DFT results

When rhombohedral FeCrF6 [R-3] is calculated with HISS (remark: not the ground state), the VRH Poisson's ratio is -0.026, the longitudinal wave speed c_L in a polycrystal is 4.645 km s⁻¹, the polycrystalline shear wave velocity is 3.326 km s⁻¹ and the θ_D from elastic constants is 453.1 K.
When cubic Ni2Mo [Fd-3m] is calculated with PBEsol, the VRH Poisson's ratio is 0.292, the longitudinal wave speed c_L in a polycrystal is 6.666 km s⁻¹, the polycrystalline shear wave velocity is 3.611 km s⁻¹ and the θ_D from elastic constants is 526.8 K.
We ran PBEsol on cubic Au2HfSc [Fm-3m] and found that its VRH Poisson's ratio is 0.394, its longitudinal wave speed c_L in a polycrystal is 3.655 km s⁻¹, its polycrystalline shear wave velocity is 1.530 km s⁻¹ and its θ_D from elastic constants is 193.4 K.
When cubic BiRuNb [F-43m] is calculated with LDA, the VRH Poisson's ratio is 0.361, the longitudinal wave speed c_L in a polycrystal is 4.689 km s⁻¹, the polycrystalline shear wave velocity is 2.184 km s⁻¹ and the θ_D from elastic constants is 271.2 K.
We ran BEEF-vdW on cubic ScY3O [Pm-3m] and found that its VRH Poisson's ratio is 0.340, its longitudinal wave speed c_L in a polycrystal is 4.586 km s⁻¹, its polycrystalline shear wave velocity is 2.260 km s⁻¹ and its θ_D from elastic constants is 264.7 K.
When cubic BiAuSr2 [Fm-3m] is calculated with PBEsol, the VRH Poisson's ratio is 0.260, the longitudinal wave speed c_L in a polycrystal is 2.999 km s⁻¹, the polycrystalline shear wave velocity is 1.707 km s⁻¹ and the θ_D from elastic constants is 181.2 K.
Experimentally, TiFe (CsCl type, Pm-3m) has a Debye temperature of 529 K (Mossbauer lattice temperature from 78-295 K slope, bare Fe atom mass assumed, 57Fe Mossbauer recoil-free fraction). We ran PET-OMAD-S (machine-learned potential) on rhombohedral TiFe [R-3m] and found that its VRH Poisson's ratio is 0.294, its longitudinal wave speed c_L in a polycrystal is 6.618 km s⁻¹, its polycrystalline shear wave velocity is 3.576 km s⁻¹ and its θ_D from elastic constants is 513.3 K.
We ran HISS on cubic Hf3MgAs4 [Pm-3m] and found that its VRH Poisson's ratio is 0.243, its longitudinal wave speed c_L in a polycrystal is 4.987 km s⁻¹, its polycrystalline shear wave velocity is 2.907 km s⁻¹ and its θ_D from elastic constants is 355.3 K.
We ran HSE06 on cubic ZnBa2SeO6 [Fm-3m] and found that its VRH Poisson's ratio is 0.329, its longitudinal wave speed c_L in a polycrystal is 5.450 km s⁻¹, its polycrystalline shear wave velocity is 2.749 km s⁻¹ and its θ_D from elastic constants is 394.3 K.
We ran BLYP on cubic RhAgCs2F6 [Fm-3m] and found that its VRH Poisson's ratio is 0.337, its longitudinal wave speed c_L in a polycrystal is 3.413 km s⁻¹, its polycrystalline shear wave velocity is 1.692 km s⁻¹ and its θ_D from elastic constants is 212.1 K.
We ran PBEsol on Pt7Ag [Fm-3m] and found that its VRH Poisson's ratio is 0.361, its longitudinal wave speed c_L in a polycrystal is 4.306 km s⁻¹, its polycrystalline shear wave velocity is 2.007 km s⁻¹ and its θ_D from elastic constants is 272.0 K.
We ran PBEsol on orthorhombic Zn3Al3V2 [C222] and found that its VRH Poisson's ratio is 0.268, its longitudinal wave speed c_L in a polycrystal is 6.086 km s⁻¹, its polycrystalline shear wave velocity is 3.424 km s⁻¹ and its θ_D from elastic constants is 470.0 K.
When cubic Ru4AlTa [F-43m] is calculated with PBEsol, the VRH Poisson's ratio is 0.399, the longitudinal wave speed c_L in a polycrystal is 5.444 km s⁻¹, the polycrystalline shear wave velocity is 2.234 km s⁻¹ and the θ_D from elastic constants is 306.1 K.
We ran PBEsol on LaPdBi [F-43m] and found that its VRH Poisson's ratio is 0.303, its longitudinal wave speed c_L in a polycrystal is 3.707 km s⁻¹, its polycrystalline shear wave velocity is 1.971 km s⁻¹ and its θ_D from elastic constants is 219.3 K.
When La3EuPo4 [Pm-3m] is calculated with r2SCAN, the VRH Poisson's ratio is 0.295, the longitudinal wave speed c_L in a polycrystal is 3.102 km s⁻¹, the polycrystalline shear wave velocity is 1.672 km s⁻¹ and the θ_D from elastic constants is 167.0 K.
We ran r2SCAN on Sc4Sb3Se [Pm-3m] and found that its VRH Poisson's ratio is 0.246, its longitudinal wave speed c_L in a polycrystal is 5.012 km s⁻¹, its polycrystalline shear wave velocity is 2.909 km s⁻¹ and its θ_D from elastic constants is 331.5 K.